Simulation summary

wurtzite GaN [P63mc], Mg atom occupying a Ga lattice site, charge 0, spin 1/2, about C1 symmetry, nucleus: Ga with 4 N at 1.91 to 1.96 Å, 3.8 Å from the atom with the most spin, mean of 2 alike by r²SCAN on HSE06 geometries (remark: may not be the lowest state of this charge; the cell is far too small for this state) → ⁶⁹Ga nuclear quadrupole coupling eQV_zz/h -11.1 MHz, Voronoi atomic spin population ρ 0.000 electrons
the gas-phase dissociative electron attachment e⁻ + CClBr2I → CBr2I⁻ + Cl by CCSD(T)//ωB97X-D3(BJ) (remark: not checked against measurements) → thermochemical threshold at 0 K 0.43 eV
*Mo(N(CH3)2)2 → *Mo(N(CH3)2) + *N(CH3)2 over Mo(111) by r²SCAN+rVV10//rev-vdW-DF2 (remark: this method puts whole depositions too far uphill) → reaction energy with each species adsorbed separately 0.01 eV
Hf(NH3)Cl2* fragmentation step giving HfCl2* + NH3* on a HfN(100) slab with an Hf/N mixed termination by rev-vdW-DF2 (remark: this method missed its lab check; the program warned about an electronic state) → barrier height from the adsorbed reactant to the transition state 0.82 eV
beta-Ga2O3, O monovacancy, charge +1, spin 1/2, on the O site with 3 Ga at a mean 1.91 Å, about Cs symmetry, nucleus: Ga with 3 O at 1.84 to 1.87 Å, with the most spin by r²SCAN on HSE06 geometries (remark: this charge is never the stable one; the isotropic part lacks core polarization; in a test radical the isotropic part was over 25% off the all-electron value) → Fermi contact term for ⁶⁹Ga 2123 MHz, dipolar hyperfine coupling T(⁶⁹Ga) (A∥ = A_iso + 2T) 71.8 MHz
InGaZnO4 (amorphous, bare surface), C atom (bonded to H, 2 C and Mg; one of 2 alike) of intact adsorbed MgCp2, areal coverage of 0.86 per square nanometer by r²SCAN on r²SCAN+rVV10 geometries (remark: one small patch, and a learned potential made the glass; partly dissociated, with a bond stretched by over 18%; at best metastable, as a reacted form is lower) → net Bader charge of the carbon atom in the ground state -0.34 e, QTAIM charge of C in the presence of the core hole, including the hole's charge -1.36 e, number of electrons gained by the adsorbate on core-hole formation from Bader analysis, which overestimates the charge transfer 0.22, range of initial-state C 1s core-level shifts among like atoms (max − min) 0.34 eV
amorphous phase of In-Ga-Zn-O with 4:2:3 cation stoichiometry, O atom (bonded to 2 In and 1 Ga at 1.84 to 2.23 Å), non-defective cell, melt-quench realization 2 by r2SCAN (remark: such values missed their lab check; a learned potential made the glass; the sign means little, as η is near 1) → C_Q (e²qQ/h) of ¹⁷O 4.59 MHz, quadrupolar asymmetry 0.96
bare, unpassivated (100) TiN, surface Ti atom (bonded to 5 N, and to F of the adsorbate; 0.1 Å above the adsorbate-free surface's top heavy atom) beside adsorbed atomic F, areal coverage of 0.86 per square nanometer by PBEsol ΔSCF on r²SCAN+rVV10 geometries (remark: its lab check passed, but had no case like this) → EB(Ti 2p3/2) − EB(substrate Ti 2p3/2) 0.78 eV